Computed values

compound, symmetry, system, theory, remark, result
amorphous oxide with a metal composition of In:Ga:Zn = 3:2:1, -, "Ga atom (bonded to 5 O at 1.89 to 2.07 Å), defect-free, melt-quenched sample 8", r²SCAN, such values missed their lab check; a learned potential made the glass, quadrupole coupling C_Q of ⁷¹Ga 6.6 MHz; field-gradient asymmetry η 0.65
amorphous gallium zinc oxide with an atomic Ga:Zn ratio of 1:5, -, "O atom (bonded to 1 Ga and 2 Zn; 2.95 Å from the defect) at an O vacancy holding one H (charge +1; as H on metal; the missing O was bonded to 1 Ga and 2 Zn; nearest metals Zn at 1.7 Å, Zn at 1.8 Å, Ga at 2.9 Å, Zn at 3.0 Å and Zn at 3.5 Å)", LAK on r2SCAN geometries, such values missed their lab check; a learned potential made the glass, quadrupole coupling C_Q of ¹⁷O 4.16 MHz
Pt_Al defect in the topmost plane of the Al-terminated (100) surface of NiAl, -, -, RPBE on rescaled rev-vdW-DF2 geometries, the same calculation in rev-vdW-DF2 missed its lab check on pure metals, "segregation energy (from the like site 5.7 Å deep, negative if this site is favored) -1.58 eV"
InAl3As4, "P-43m, no. 215", "Pt atom occupying an In lattice site, chemically ordered alloy", r2SCAN with HSE06 band edges, a charge may not be stable, highest stable charge 2 e; lowest stable charge -3 e
amorphous oxide with a metal composition of In:Ga:Zn = 3:1:2, -, "Zn atom (bonded to 5 O; to 6 O without the defect; 3.45 Å from the defect) at an O vacancy holding one H (charge -1; as H on metal; the missing O was bonded to 1 In and 2 Zn; nearest metals Zn at 1.8 Å, Zn at 2.0 Å, In at 2.1 Å, In at 3.3 Å and Ga at 3.4 Å)", r²SCAN, "such values missed their lab check; a learned potential made the glass; it may ionize in a larger cell; metals trap two of the electrons, and in HSE06 such forms are almost never as stable as charge +1", quadrupole coupling C_Q of ⁶⁷Zn 14.7 MHz; field-gradient asymmetry η 0.25
rutile SnO2, P42/mnm, "Pt on Sn's site, in its lowest form at each charge", HSE, the supercell may bias an open shell's anisotropy; not checked against measurements, transition level above the valence band top at a hydrostatic volume change of -1.5% (+1/0) 0.835 eV; transition level above the valence band top at a hydrostatic volume change of +1.5% (+1/0) 0.799 eV; transition level above the valence band top at -2% biaxial strain in the (001) plane (+1/0) 0.904 eV; transition level above the valence band top at +2% biaxial strain in the (001) plane (+1/0) 0.760 eV; transition level above the valence band top at -1% strain under uniaxial stress along [100] (+1/0) 0.826 eV; transition level above the valence band top at +1% strain under uniaxial stress along [100] (+1/0) 0.811 eV
reaction Ti(CH3CH(CH2)O)(CH3CH(CH3)O)* → Ti(CH3CH(CH3)O)* + CH3CH(CH2)O* on Si/Ti-terminated Ti5Si3(0001), -, -, harmonic transition-state theory on r2SCAN+rVV10//rev-vdW-DF2, "the same calculation in rev-vdW-DF2 missed its lab check on barriers; run without spin, with rev-vdW-DF2's change with spin added; the program warned about an electronic state", "log10 of the forward rate constant in s⁻¹ (200 °C) -5.3; log10 of the forward rate constant in s⁻¹ (300 °C) -2.0; log10 of the forward rate constant in s⁻¹ (400 °C) 0.3; log10 of the backward rate constant in s⁻¹ (300 °C, per site at unit coverages) 2.4"
the reaction Hf(HF)NF2* → HfNF2* + HF* on Hf/N-terminated HfN(100), -, -, RPBE//rev-vdW-DF2, a reactant or product has no intact minimum, activation barrier from the adsorbed reactant 0.43 eV
Ni2Al3, "P-3m1, no. 164", "Ta diffusion via vacancies, substituting for Ni, as a complex with a vacant Ni site", PBEsol on r2SCAN geometries, the same calculation in r2SCAN missed its lab check; may not be converged with the cell's size; an upper bound, activation energy of diffusion at a fixed vacancy concentration 0.85 eV
amorphous oxide with a metal composition of In:Ga:Zn = 5:1:3, -, "O atom (neighbours Ga at 1.88 Å (which has 4 O), Zn at 1.89 Å (3 O), Zn at 1.93 Å (4 O); 2.51 Å from the defect) at an O vacancy holding one H (charge -1; as H on metal; the missing O was bonded to 2 In and 2 Zn; nearest metals In at 1.7 Å, In at 2.0 Å, Zn at 2.3 Å, Zn at 2.9 Å and Ga at 3.6 Å)", HSE06 ΔSCF on r2SCAN geometries, "not checked against measurements; a learned potential made the glass; it may ionize in a larger cell; metals trap two of the electrons, and in HSE06 such forms are almost never as stable as charge +1; without the cell's charged background, about 0.2 eV higher per unit of positive charge", core-level O 1s binding-energy shift (relative to its element's mean in the defect-free film) -0.28 eV
m-phase ZrO2 (P21/c) containing strontium at 6.25% and tantalum at 12.5% of all cations, -, "zero stress, one Zr26Ta4Sr2O64 special quasirandom structure (SQS)", GGA-PBEsol, not checked against measurements, mean optical permittivity 5.33
Mn replacing Al at the Σ = 3 (112)[1-10] symmetrical tilt grain boundary in Cu3Au-type Al3Sc, -, 0.61 solute atoms/nm², DFT-LDA, -, magnetic moment of the Mn solute 3.17 μB
clean InAs(001) β2(2×4), -, "reaction H2O(g) → OH* + H* (dissociative adsorption) at the two atoms of one dimer (bare As and bare As), topmost dimer, cell area 2.96 nm²", RPBE//r2SCAN+rVV10, not checked against measurements, reaction energy (from the separated reactants to the product) 1.42 eV
Zn segregant at the Ta-terminated Rh(111)/WC-type TaN(0001) coincidence interface, -, "Γ = 1/1.00 atoms/nm², 16:13 interface supercell, twisted by 13.9°, TaN lattice strained 1.5% and 1.5%", r²SCAN, "not checked against measurements; an idealized interface, with no sites tried inside the TaN; the host has moments that may be an artifact; the conductor would break within itself first", free-surface segregation energy from a substitutional site in bulk Rh (negative if bound) (solute on the Rh fracture surface) -0.60 eV
1L-PtSe2 on polar 1L-In2Te3 (α-In2Se3 type), -, "2×2 overlayer on a (√3×√3)R30° polar substrate strained to fit, tetrahedral side up, substrate P↑ (toward PtSe2)", HSE06-D3(BJ) on r2SCAN+rVV10 geometries, not checked against measurements, electrostatic potential step (vacuum above minus below) 0.939 V
AlSb (space group F-43m) doped with O to 1.1×10²¹ cm⁻³ (6.25% substitution of Sb), -, "periodic array of neutral dopants, undoped r2SCAN+rVV10 lattice, site symmetry 3m, no SOC", LAK on r2SCAN geometries, not checked against measurements, magnetic moment per dopant 1 μB; magnetic moment on O 0.05 μB; magnetic moment on O's neighbors 0.17 μB
amorphous indium zinc oxide with an atomic In:Zn ratio of 5:1, -, "In atom (with a share of the trapped electrons; neighbours O at 2.09, 2.22, 2.25, 2.37 and 2.40 Å; nearest metal In at 2.89 Å; 3.95 Å from the defect) at interstitial H (charge -1; as a hydroxyl; nearest metals In at 2.5 Å, In at 2.5 Å, In at 2.6 Å, In at 2.9 Å and In at 2.9 Å)", LAK on r2SCAN geometries, "such values missed their lab check, which had only other elements; a learned potential made the glass; the structure isn't a minimum in HSE06; it may ionize in a larger cell; metals trap two of the electrons, and in HSE06 such forms are almost never as stable as charge +1; includes a lasting rearrangement of the glass", quadrupole coupling C_Q of ¹¹⁵In -271 MHz; field-gradient asymmetry η 0.67
amorphous oxide with a metal composition of In:Ga:Zn = 1:3:2, -, "O atom (neighbours Ga at 1.85 Å (which has 4 O), Zn at 2.07 Å (5 O), In at 2.09 Å (5 O); 2.43 Å from the defect) at an O vacancy (charge +2; the missing O was bonded to 1 In and 2 Ga; nearest metals Ga at 2.4 Å, In at 2.5 Å, Ga at 2.5 Å, Zn at 2.9 Å and Zn at 3.3 Å), broadening of 1 eV, energy axis shifted so the ZnO peak matches experiment", r2SCAN with a full core hole, such values missed their lab check; a learned potential made the glass, onset of the O K-edge absorption (where the cross-section reaches 0.25 Mb) 531.51 eV; centroid of the O K-edge absorption (over 528 to 548 eV) 538.33 eV; peak energy of the O K-edge absorption (1st of 3 peaks) 533.7 eV; peak energy of the O K-edge absorption (2nd of 3 peaks) 535.1 eV; peak energy of the O K-edge absorption (3rd of 3 peaks) 539.4 eV
reaction Si3H8* → SiH3SiHSiH3* + H* on Ni/Si-terminated NiSi(111) precovered with 1.9 (EtCp) per nm², -, in-plane cell area 1.54 nm², rev-vdW-DF2, -, Si-H distance in the transition state (breaking bond) 1.90 Å; magnitude of the transition state's imaginary frequency (rigid slab) 130 cm-1; net Bader charge on the adsorbate in the transition state -0.42 e; zero-point correction to the forward barrier -0.02 eV
alpha-quartz silicon(IV) oxide, -, "C atom occupying an O lattice site neighboring Li at an interstitial site, spin magnetic moments of 2 and 1 μB in charge states +1 and 0, respectively, metastable in charge state 0", r²SCAN, "the pair isn't bound at some charges; such barriers missed their lab check, and real ones can be far lower", classical capture barrier from the configuration-coordinate curves (electron capture at charge +1) 1.45 eV; Marcus capture barrier (electron capture at charge +1) 1.45 eV; classical capture barrier from the configuration-coordinate curves (hole capture at charge 0) 0.41 eV; Marcus capture barrier (hole capture at charge 0) 0.32 eV
Hg substituting for Al at the Σ9 (221)[1-10] symmetric tilt grain boundary in fcc Al, -, "one Hg atom per 0.48 nm² of boundary, pulled along its normal at 0 K with the lateral lattice held, 80-site bicrystal 5.6 Å across at its narrowest with boundaries 14 Å apart, strain counted from the clean bicrystal's length, tension positive", GGA-PBEsol, not fully relaxed, normal stress (at 20.25% strain) 5.9 GPa; normal stress (at 21% strain) 5.7 GPa
short-circuited Mo(110)/Pca2_1-Hf0.5Zr0.5O2(001)/Mo(110) heterostructure, -, "8 cation planes thick, ordered alloy, bcc Mo strained to fit the film, abrupt single-domain model, polarization counted from cubic fluorite, with Ti in place of the metal of the electrode's first plane at its top interface, polarized toward the top interface, at the interface that the polarization points toward", r2SCAN+rVV10, not checked against measurements; the film reconstructed here, areal density of contacts from the film's O to the electrode's Ti 22.7 per nm²; shortest length of contacts from the film's O to the electrode's Ti 1.97 Å; mean length of contacts from the film's O to the electrode's Ti 2.18 Å; areal density of contacts from the film's Zr to the electrode's Ti 15.1 per nm²; shortest length of contacts from the film's Zr to the electrode's Ti 2.69 Å; mean length of contacts from the film's Zr to the electrode's Ti 3.22 Å
Si-centred dangling bond with mixed Si₂Ge back-bonding in HfO2/SiO2/Si0.75Ge0.25(001) strained to Si, -, "0.4 Å into the Si0.75Ge0.25 from interface 1, the upper (001) face of Si0.75Ge0.25 against SiO2, total charge -1, reaction: Si-H + H in a bond of the channel → bare Si + H2", r2SCAN + harmonic transition-state theory, one path at one site in one model; the bonds that change differ from those named; only H's modes are counted; no tunnelling; the same calculation in HSE06 missed its lab check, "kinetic isotope effect on the forward rate, hydrogen over deuterium (at 125 °C) 3.3; kinetic isotope effect on the forward rate, hydrogen over deuterium (at 400 °C) 2.1; kinetic isotope effect on the reverse rate, hydrogen over deuterium (at 125 °C) 3.8; kinetic isotope effect on the reverse rate, hydrogen over deuterium (at 400 °C) 2.6"
interstitial O in a non-crystalline In-Ga-Zn mixed oxide (In:Ga:Zn = 4:1:1 by moles of metal), -, "at a site where it rests at charge 0 as a peroxide ion, with O bonded to In at 2.32 Å, In at 2.35 Å, Zn at 2.49 Å, and O bonded to In at 2.24 Å, In at 2.27 Å, In at 2.62 Å, Fermi level at the conduction band minimum, against ½O2", HSE06 (relaxed in HSE06), "a learned potential made the glass; not checked against measurements, and a related check on crystals missed; one site in one model; includes a lasting rearrangement of the glass", formation energy (charge -2) -0.86 eV